L12 PdCu₃, (111) surface plane, 8.6 Å thick film by SevenNet-l3i5 (machine-learned potential) -> surface energy per unit area 1.20 J m⁻²
rhombohedral ordered Ga₀.₅Al₀.₅Sb in R3m, #160, (112̄0) surface plane, 11.0 Å thick film by rSCAN (remark: doubtful: it includes the strain energy of another functional's geometry) -> surface energy per unit area 0.60 J m⁻²